Simulation summary

formula  symmetry  case  measured  method  result
hexagonal trilithium antimonide  P6$_3$/mmc, No. 194  -  band gap 1.0 eV (hexagonal, n-type photocathode)  HSE06@PBE  calculated VBM–CBM gap 1.0 eV
W$_2$MoS$_6$  -  two-dimensional crystal, uniaxially strained in-plane by +1.6%, normal to a shortest lattice vector  -  PBEsol  electron affinity 4.1 eV